Simulation summary

WCl₆* + Si* → WCl₅* + SiCl* on Si-terminated tetragonal WSi₂(112) with a Si precoverage of 14.5 per nm², cell cross-section 1.24 nm^2 by harmonic transition-state theory on optB88-vdW//rev-vdW-DF2 (remark: the same calculation in rev-vdW-DF2 missed its lab check on clean surfaces' barriers; the layer rearranges into a lower form than its reference; an adsorbed state may be short-lived; the surface itself rearranges; the search may have missed a lower arrangement of the layer) → log10 of the forward rate constant in s⁻¹ (200 °C, per site at unit coverages) 1.6, log10 of the forward rate constant in s⁻¹ (300 °C, per site at unit coverages) 3.6, log10 of the forward rate constant in s⁻¹ (400 °C, per site at unit coverages) 5.0
the reaction N2O* → N2* + O* on Ir(111) precovered with 9.7 O per nm², 1.03 nm² cell by harmonic transition-state theory on optB88-vdW//rev-vdW-DF2 (remark: the same calculation in rev-vdW-DF2 missed its lab check on clean surfaces' barriers; the layer rearranges into a higher form than its reference, and a lower one may exist; the search may have missed a lower arrangement of the layer) → log10 of the forward rate constant in s⁻¹ (200 °C) 2.6, log10 of the forward rate constant in s⁻¹ (300 °C) 4.0, log10 of the forward rate constant in s⁻¹ (400 °C) 5.0, log10 of the backward rate constant in s⁻¹ (300 °C, per site at unit coverages) -6.0, log10 of the reaction probability per collision from the gas (300 °C, if the layer doesn't block it) -7.8
the reaction N2H4* → 2 NH2* on Ru(0001) precovered with 1.3 dmbd per nm², 1.59 nm² cell, dmbd: 2,3-dimethylbutadiene by harmonic transition-state theory on rev-vdW-DF2 (remark: this method missed its lab check on clean surfaces' barriers) → log10 of the forward rate constant in s⁻¹ (200 °C) 9.9, log10 of the forward rate constant in s⁻¹ (300 °C) 10.4, log10 of the forward rate constant in s⁻¹ (400 °C) 10.9, log10 of the backward rate constant in s⁻¹ (300 °C, per site at unit coverages) -4.7
step H₂O* + I* → HI* + OH* on Mo(321) with a preadsorbed I coverage of 6.3 nm⁻², cell cross-section 1.11 nm^2 by harmonic transition-state theory on optB88-vdW//rev-vdW-DF2 (remark: the same calculation in rev-vdW-DF2 missed its lab check on clean surfaces' barriers) → log10 of the forward rate constant in s⁻¹ (200 °C, per site at unit coverages) -2.4, log10 of the forward rate constant in s⁻¹ (300 °C, per site at unit coverages) 0.1, log10 of the forward rate constant in s⁻¹ (400 °C, per site at unit coverages) 1.8
the reaction RuCl4* + AlH3* → AlH3Cl* + RuCl3* on Al/Ru-terminated RuAl(110) by harmonic transition-state theory on rev-vdW-DF2 (remark: this method missed its lab check on barriers; only an estimate, as no saddle converged; further bonds break past the saddle) → log10 of the forward rate constant in s⁻¹ (200 °C, per site at unit coverages) 2.5, log10 of the forward rate constant in s⁻¹ (300 °C, per site at unit coverages) 4.3, log10 of the forward rate constant in s⁻¹ (400 °C, per site at unit coverages) 5.6, log10 of the backward rate constant in s⁻¹ (300 °C, per site at unit coverages) 9.4
reaction H2* → 2 H* on Ni-terminated δ-Ni2Si(100) (axes b < a < c) precovered with 5.7 SiCl per nm², cell cross-section 1.05 nm^2 by harmonic transition-state theory on optB88-vdW//rev-vdW-DF2 (remark: the same calculation in rev-vdW-DF2 missed its lab check on clean surfaces' barriers) → log10 of the forward rate constant in s⁻¹ (200 °C) 11.1, log10 of the forward rate constant in s⁻¹ (300 °C) 11.4, log10 of the forward rate constant in s⁻¹ (400 °C) 11.7, log10 of the backward rate constant in s⁻¹ (300 °C, per site at unit coverages) 10.6, log10 of the reaction probability per collision from the gas (300 °C, if the layer doesn't block it) -1.1
surface step Si₃H₈* → SiH₃SiH₂* + SiH₃* on Si-terminated C54-TiSi₂(111) with a preadsorbed C₆H₆ coverage of 1.7 nm⁻², cell cross-section 1.82 nm^2 by harmonic transition-state theory on RPBE//rev-vdW-DF2 (remark: a pose with a barely broken bond is lower; an adsorbed state may be short-lived; it may split as it lands; the reactant is unbound in this method, so this means little) → log10 of the forward rate constant in s⁻¹ (200 °C) 3.0, log10 of the forward rate constant in s⁻¹ (300 °C) 4.4, log10 of the forward rate constant in s⁻¹ (400 °C) 5.4
reaction SiN(CH3)2* → N(CH3)2* + Si* on Mo/Si-terminated tetragonal MoSi2(110) by harmonic transition-state theory on RPBE//rev-vdW-DF2 → log10 of the forward rate constant in s⁻¹ (200 °C) 7.2, log10 of the forward rate constant in s⁻¹ (300 °C) 8.2, log10 of the forward rate constant in s⁻¹ (400 °C) 9.0, log10 of the backward rate constant in s⁻¹ (300 °C, per site at unit coverages) 5.9